FE Hf<sub>0.5</sub>Zr<sub>0.5</sub>O<sub>2</sub>(111) (Pca2_1) between (111)-oriented iridium plates with no voltage across them, 6 cation planes thick, ordered alloy, fcc Ir strained to fit the film, abrupt single-domain model, polarization counted from cubic fluorite, with 1/2 O removed and 1/2 N added for each outermost cation at its top interface, polarized away from the top interface, at the interface that the polarization points away from by r2SCAN+rVV10 (remark: not checked against measurements) => interfacial Hf–Ir contact density (Hf in the film, Ir in the electrode) 13.3 per nm², shortest contact distance between film Hf and electrode Ir atoms 2.84 angstrom, avg. contact length, film Hf to electrode Ir 3.28 angstrom, interfacial Zr–Ir contact density (Zr in the film, Ir in the electrode) 13.3 per nm², shortest contact distance between film Zr and electrode Ir atoms 2.97 angstrom, avg. contact length, film Zr to electrode Ir 3.33 angstrom